DFT results

r2SCAN with HSE06 band edges predicts that Se incorporated on the N sublattice (SeN) in beta-Si3N4 (2c position, (x, y, z) = (1/3, 2/3, 0.25)) (remark: further charges may be stable) has a charge-state transition level (1+/1−) referenced to the VBM of 3.79 eV and a charge-state transition level (1+/1−) under the CBM of 1.98 eV.